At the PBE0-D3(BJ) level, the gas-phase reaction SiCl2(OH2) → SiCl2 + H2O shows a Si-O distance to the leaving ligand in the reactant of 2.090 Å, a total Wiberg-Mayer bond order to the leaving ligand of 0.38, a relaxed force constant of the bond that breaks of 48 N/m, a Bader charge on the leaving ligand in the reactant of 0.01 e and an electronic dissociation energy to unrelaxed fragments of 65 kJ/mol.
At the PBE0-D3(BJ) level, the gas-phase reaction Si(nPr)(OMe)3 → Si(nPr)(OMe)2 + OMe shows a Si-O distance to the leaving ligand in the reactant of 1.642 Å, a total Wiberg-Mayer bond order to the leaving ligand of 0.75, a relaxed force constant of the bond that breaks of 454 N/m, a Bader charge on the leaving ligand in the reactant of -0.83 e and an electronic dissociation energy to unrelaxed fragments of 502 kJ/mol.
According to PBE0-D3(BJ), the gas-phase reaction SiCl3(OtBu) → SiCl3 + OtBu has a Si-O distance to the leaving ligand in the reactant of 1.596 Å, a total Wiberg-Mayer bond order to the leaving ligand of 0.84, a relaxed force constant of the bond that breaks of 537 N/m, a Bader charge on the leaving ligand in the reactant of -0.79 e and an electronic dissociation energy to unrelaxed fragments of 486 kJ/mol.
According to PBE0-D3(BJ), the gas-phase reaction SiMe(OH)3 → SiMe(OH)2 + OH has a Si-O distance to the leaving ligand in the reactant of 1.648 Å, a total Wiberg-Mayer bond order to the leaving ligand of 0.77, a relaxed force constant of the bond that breaks of 455 N/m, a Bader charge on the leaving ligand in the reactant of -0.83 e and an electronic dissociation energy to unrelaxed fragments of 557 kJ/mol.
At the PBE0-D3(BJ) level, the gas-phase reaction SiCl(OMe)3 → SiCl(OMe)2 + OMe shows a Si-O distance to the leaving ligand in the reactant of 1.613 Å, a total Wiberg-Mayer bond order to the leaving ligand of 0.79, a relaxed force constant of the bond that breaks of 519 N/m, a Bader charge on the leaving ligand in the reactant of -0.81 e and an electronic dissociation energy to unrelaxed fragments of 505 kJ/mol.
According to PBE0-D3(BJ), the gas-phase reaction Si(OMe)3(OEt) → Si(OMe)3 + OEt has a Si-O distance to the leaving ligand in the reactant of 1.623 Å, a total Wiberg-Mayer bond order to the leaving ligand of 0.78, a relaxed force constant of the bond that breaks of 498 N/m, a Bader charge on the leaving ligand in the reactant of -0.81 e and an electronic dissociation energy to unrelaxed fragments of 518 kJ/mol.
At the PBE0-D3(BJ) level, the gas-phase reaction SiCl3(OSiH3) → SiCl3 + OSiH3 shows a Si-O distance to the leaving ligand in the reactant of 1.598 Å, a total Wiberg-Mayer bond order to the leaving ligand of 0.80, a relaxed force constant of the bond that breaks of 537 N/m, a Bader charge on the leaving ligand in the reactant of -0.81 e and an electronic dissociation energy to unrelaxed fragments of 547 kJ/mol.
According to PBE0-D3(BJ), the gas-phase reaction Si(OH)4 → Si(OH)3 + OH has a Si-O distance to the leaving ligand in the reactant of 1.631 Å, a total Wiberg-Mayer bond order to the leaving ligand of 0.78, a relaxed force constant of the bond that breaks of 497 N/m, a Bader charge on the leaving ligand in the reactant of -0.82 e and an electronic dissociation energy to unrelaxed fragments of 567 kJ/mol.